At the r2SCAN meta-GGA level, W31Hf (No. 225) shows a density of 19.05 g/cm³, an energy above competing phases of 10 meV/atom, a cohesive energy of 7.92 eV/atom and a states at Fermi level of 0.32 per eV per atom.

At the r2SCAN+rVV10 level, V2Sc2C3 (No. 12) shows a density of 4.43 g/cm³, an energy above competing phases of -7 meV/atom, a cohesive energy of 6.60 eV/atom and a states at Fermi level of 0.51 per eV per atom.

At the r2SCAN meta-GGA level, GaZn2AgSe4 (No. 121) shows a density of 5.45 g/cm³, an energy above competing phases of 9 meV/atom and a cohesive energy of 3.03 eV/atom.

According to r2SCAN+U, V4CrFe3O16 (No. 5) has a density of 3.90 g/cm³ and an energy above competing phases of 13 meV/atom.

According to r2SCAN meta-GGA, TlGaTe2 (I4/mcm) (no spin) has a density of 7.07 g/cm³, a cohesive energy of 2.41 eV/atom and a states at Fermi level of 0.085 per eV per atom.

According to r2SCAN meta-GGA, PtZr32Te31 (Cm) (no spin) has a density of 7.44 g/cm³, a cohesive energy of 5.02 eV/atom and a states at Fermi level of 0.415 per eV per atom.

According to r2SCAN meta-GGA, Al2V3TiC2 (No. 156) has a density of 4.72 g/cm³, an energy above competing phases of 5 meV/atom, a cohesive energy of 5.77 eV/atom and a states at Fermi level of 0.52 per eV per atom.

At the r2SCAN+rVV10 level, TaTe4 (No. 124) shows a density of 7.80 g/cm³, an energy above competing phases of 17 meV/atom, a cohesive energy of 3.95 eV/atom and a states at Fermi level of 0.28 per eV per atom.